DFT results

PET-OMat-S (machine-learned potential) run on V₆AlGa (space group Pm-3), superlattice, 1/1 stacking finished: ΔEf = -0.16 eV atom⁻¹
TPSS run on Al2SeSBrCl (space group Pm), 1 + 1 superlattice finished: directional harmonic mean hole mass ⟨1/mh*⟩⁻¹ = 1.134 mₑ, median optical transition energy = 7.493 eV
GGA-PBEsol run on CaCu2O3 (space group Pmmn) finished: density of states within about 0.4 eV of the Fermi energy = 0.281 states/eV per atom
GGA-PBEsol run on Cs2BiSbS4 (space group P3m1), 3 + 3 superlattice finished: electron effective mass m* = 0.25 mₑ